According to harmonic transition-state theory on RPBE//rev-vdW-DF2, the reaction N2H4* → NH2NH* + H* on Ru(0001) precovered with 1.3 cod per nm² (1.59 nm² cell, cod: 1,5-cyclooctadiene) (remark: any barrier to entering the layer is left out) has a common logarithm of the reaction probability per surface collision from the gas phase at 300 °C, layer blocking not included of -6.6.